Simulation summary

Within r2SCAN meta-GGA, Mg₅ZrAg₄In₂ [P4/mmm, No. 123] is found to have an E_f of -0.2 eV per atom. Within r2SCAN+rVV10, Hf₁₀CuGa₂Sb₅ [Cm, No. 8] is found to have an E_f of -0.6 eV per atom. V2Mn5Co2Al3 [Immm] was studied in r2SCAN meta-GGA, where its E_f equals -0.3 eV per atom. BaSb₂F₁₂ [P1̄, No. 2] was studied in r2SCAN+rVV10, where its E_f equals -2.9 eV per atom. When TlSe (tetragonal, I4/mcm) is measured, the formation enthalpy is -61.1 kJ/mol, or -0.317 eV/atom (298 K). Within r2SCAN meta-GGA, TlSe [Fm3̄m, No. 225] is found to have an E_f of -0.3 eV per atom. Within GGA-PBEsol, MgNb6O16 [P1] is found to have an E_f of -2.7 eV per atom. Experiment gives HfIr (phase not stated) a formation enthalpy of -196.1 kJ/mol (crystal structure not reported). HfIr [P2₁/m, No. 11] (spin-unpolarized) was studied in r2SCAN meta-GGA, where its E_f equals -1.0 eV per atom. K₄Tl₈La₄SeS₁₁ [Pm, No. 6] was studied in r2SCAN+rVV10, where its E_f equals -1.4 eV per atom.